DFT results

crystal  symmetry  functional  ρ_calc [g/cm3]  signed distance to the hull of all other phases (positive above) [meV/atom]  cohesive energy Ec [eV atom⁻¹]
orthorhombic K₂(NO₂)(NO₃)  #31  DFT-r2SCAN  2.03  11  3.85